Calculated properties

compound & case & method & remark & result \\
\hline
uncovered (0001) face of ruthenium & C atom (bonded to 3 H and N; one of 6 alike) of intact adsorbed HfCp(NMe2)3, coverage 0.99 per nm² & r2SCAN+rVV10 & - & length of the shortest carbon–hydrogen bond 1.09 Å; longest C–H bond 1.12 Å; internuclear distance of the carbon-nitrogen bond 1.46 Å; height above the topmost non-hydrogen atom of the adsorbate-free surface 2.7 Å \\
α-cristobalite SiO2(101) with 4.9 single silanols per nm² & C atom (in C6H15HfN2; bonded to 3 H and N; one of 2 alike) of the adsorbed product of the step O-Hf(NEtMe)3* → O-Hf(NEtMe)(NMeCHMe)* + HNEtMe (earlier: Hf(NEtMe)4 binds at O-H and loses NEtMe as HNEtMe), coverage 0.61 per nm² & r2SCAN+rVV10 & the product may have lower forms & length of the shortest carbon–hydrogen bond 1.09 Å; longest C–H bond 1.10 Å; internuclear distance of the carbon-nitrogen bond 1.43 Å; height above the topmost non-hydrogen atom of the adsorbate-free surface 3.9 Å \\
HfO$_{2}$(001) (monoclinic, clean surface) & C atom (in C2H6Al; bonded to 3 H and Al, and to Hf of the surface) of reacted AlMe3 (split into C2H6Al (on Hf and O) and CH3 (on Hf)), coverage 0.95 per nm² & r2SCAN+rVV10 & the surface is metastable, as it has a lower form; other products may be lower & length of the shortest carbon–hydrogen bond 1.09 Å; longest C–H bond 1.10 Å; internuclear distance of the carbon-aluminum bond 2.06 Å; C(adsorbate)-Hf(surface) bond distance 2.48 Å; height above the topmost non-hydrogen atom of the adsorbate-free surface 1.6 Å \\